A gallium-on-germanium substitution in Heusler MnCo2Ge (substitution level 1/8) was studied in r2SCAN, where its near-Fermi-level density of states (DOS, window half-width ≈ 0.4 eV) equals 0.420 states/eV per atom, its spin polarization P close to the Fermi level equals 50.14 %, its cell spin magnetic moment equals 39.35 Bohr magnetons and its largest local magnetic moment (spin contribution) equals 3.217 Bohr magnetons.